Crystal; Case; Theory; Remark; Net Ir growth per cycle (100 °C) [atoms/nm²]; Net Ir growth per cycle (200 °C) [atoms/nm²]; Net Ir growth per cycle (300 °C) [atoms/nm²]
thermal ALD of Ir on Ir(100) using sequential pulses of CpIr(C2H4)2, O₂ and H₂; doses: 10 Pa for 2 s then 100 Pa for 10 s then 100 Pa for 10 s, with 5 s purges; a mean-field microkinetic model on rev-vdW-DF2 (worse than guessing on published processes); "this model missed its lab check; the model has no sink for the precursor's carbon, so any that stays limits growth; self-limited growth"; 1.7; 1.9; 1.8